Crystal & Symmetry & System & Theory & Remark & Result \\
\hline
Li4HF3 & Pm-3m & Va_H^{0}, 32-atom cell & HSE & - & mean radial shift ⟨Δr⟩ of the defect's first neighbours (negative if inward) 0.033 angstrom; displacement d_max of the most displaced host atom 0.033 angstrom \\
Sc4BBi2(001) & I4/mmm & 7.5 Å film & r²SCAN & - & work function 2.9 eV \\
Ruddlesden-Popper Sr2TiO4 & I4/mmm & Fe substituting for Ti, 1 in 5 & B3LYP & - & calculated gap between the highest occupied and lowest unoccupied levels 3.431 eV; total magnetization of the cell 2 μ_B; maximum atom-resolved spin moment 1.852 μ_B \\
TaPd3 & Pmmn & - & r²SCAN & - & cell parameter a 4.564 angstrom; lattice parameter b 5.491 angstrom; lattice parameter c 4.858 angstrom; mass per unit volume 13.65 g/cm³; average nearest-neighbor distance ⟨dNN⟩ 2.745 angstrom; shortest nearest-neighbor distance 2.744 angstrom \\
SrNbO3 & R-3m & - & r²SCAN & - & cell parameter a 5.710 angstrom; lattice parameter c 6.996 angstrom; mass per unit volume 5.763 g/cm³; average nearest-neighbor distance ⟨dNN⟩ 2.186 angstrom; average bond length from Sr to its 12 closest atoms 2.855 angstrom \\
CsRbCdSnTe4 & I222 & - & rSCAN & doubtful: it includes the strain energy of another functional's geometry & excess enthalpy over a mechanical mixture of I-42m Rb2CdSnTe4 and I-42m Cs2CdSnTe4 3.316 meV/atom \\
Ti6InBi & Amm2 & Ti_In^{0}, 32-atom cell, from the pure elements & BEEF-vdW & doubtful: it includes the strain energy of another functional's geometry & defect formation energy 0.6 eV \\
Y4Hf3O12 & P-1 & - & r2SCAN+rVV10 & doubtful & effective mass of electrons 1.47 mₑ \\
InSb2Se3 & P-3m1 & As_Sb (3-fold site), 1 in 12 & r2SCAN+D3(BJ) & - & substitutional energy -0.1 eV \\
MgMn2O8 & P-3m1 & two-dimensional (2D) nanosheet, 1 layer & rVV10 & - & CBM depth below vacuum 6.7 eV \\
Ti2Mo2Rh & I4/mmm & (110) surface, 6.6 Å film & r²SCAN & - & calculated E_gap 0.0 eV \\
SrCaCo4GaB3 & C2 & - & HSE & - & N(E) within ~0.4 eV of EF 0.142 states/eV per atom \\